Calculated properties

With r²SCAN+rVV10, we obtain for a surface Hf atom (bonded to 5 F and 2 O; 1.7 Å below the adsorbate-free surface's top heavy atom) beside reacted XeF2 (split into Xe (with no bond to the surface) and 2 × F (on Hf)) on amorphous HfO2 with 6.7 F atoms/nm² (at a coverage of 0.84/nm²) (remark: one small patch, and a learned potential made the glass; the surface is metastable, as it has a lower form; other products may be lower) a minimum Hf–F bond length of 1.88 Å, a longest Hf–F bond of 2.14 Å, a minimum Hf–O bond length of 2.16 Å and a longest Hf–O bond of 2.21 Å.